DFT (r2SCAN) predicts that tetragonal palladium gallium telluride Pd₅GaTe in #123 has a colour CIELAB (L*) of 84, a colour CIELAB (a*) of 3, a colour CIELAB (b*) of 5 and a colour CIELAB (C*) of 5.

DFT (r2SCAN) predicts that Zr4TiRh5 in P4/mmm has a mean Bader basin volume (Zr) of 13.6 Å³, a mean Bader basin volume (Ti) of 9.5 Å³ and a mean Bader basin volume (Rh) of 21.2 Å³.